Computed values

r²SCAN+rVV10 predicts that the caesium oxalate (11-1) surface in P21/c, #14 has a specific surface energy of 0.3 J/m2.